When a surface Ir atom (bonded to 9 Ir, and to Cl of the adsorbate; level with the adsorbate-free surface's top heavy atom; one of 6 alike) beside the adsorbed product of the step MoO2Cl* → MoO2* + Cl* (earlier: MoO2Cl2 dissociates at its bond to Cl) on bare Ir(111) (coverage 0.98 per nm²) is calculated with r²SCAN ΔSCF on r²SCAN+rVV10 geometries (remark: its lab check passed, but had no case like this; the product may have lower forms), the Ir 4f7/2 BE (vs. EF, one-point calibration to experiment) is 60.49 eV, the EB(Ir 4f7/2) − EB(substrate Ir 4f7/2) is -0.32 eV, the ΔBE_initial(Ir 4f7/2) vs. substrate peak is -0.33 eV and the screening component of the substrate-referenced iridium 4f7/2 binding-energy shift is 0.01 eV.